Calculated properties

PBEsol0 run on Cl4 Cs1 K2 Tl1 in P2/m, +0.5% biaxial strain in the (010) plane finished: calculated smallest direct gap = 5.683 eV, median energy of the optical transitions = 10.79 eV
HSE06 run on SnSc2Se4 in R-3m finished: calculated smallest direct gap = 1.606 eV
GW (G0W0 from HSE06) run on Ga1 N6 Sc4 Y1 in P3m1, on the lattice of YSc4InN6 finished: calculated smallest direct gap = 2.355 eV
HSE06 run on Ba1 O3 Sn2 in C2/c, at 0.5 GPa finished: calculated smallest direct gap = 2.276 eV
HSE06+D3(BJ) run on C6H4BCl3N2S in C2/m finished: calculated smallest direct gap = 2.933 eV
GW (G0W0 from PBEsol) run on Hf4ZrSe10, sheet, +3% biaxial strain in its plane finished: calculated smallest direct gap = 2.570 eV
HSE06+D3(BJ) run on PF3 in P63, at 4 GPa finished: calculated smallest direct gap = 7.518 eV
PBEsol run on Mg1 S1 Se4 Zn4 in R3m, +0.75% biaxial strain in the (10-10) plane finished: calculated smallest direct gap = 1.301 eV
HSE06 run on Bi1 Br1 Ca1 Se2 in C2/m, on the lattice of CaBiS2Br finished: calculated smallest direct gap = 2.759 eV
M06-HF run on silver(I) dicyanamide in Pnma, at 4 GPa finished: calculated smallest direct gap = 10.75 eV
LDA run on lead orthogermanate in I4/mmm finished: calculated smallest direct gap = 2.260 eV
N12-SX run on N2 Se2 Sr5 in C2/m, at 8 GPa finished: calculated smallest direct gap = 2.146 eV
HSE06 run on Al1 B4 N5 in I-4m2, -0.5% biaxial strain in the (100) plane finished: calculated smallest direct gap = 5.031 eV, energy relative to the unstrained cell = 1.041 meV/atom, mean in-plane stress, positive in tension = -4.699 GPa
vdW-DF-C09 run on HfSn2PtS8 in P3m1, +1.2% biaxial strain in the (0001) plane finished: calculated smallest direct gap = 1.435 eV
optB86b-vdW run on F6 Li1 Rb1 Si1 in P312 finished: calculated smallest direct gap = 7.065 eV
PBEsol+D3 run on MgHgGe2P4 in I-4, +1.2% uniaxial strain along [001] finished: calculated smallest direct gap = 1.138 eV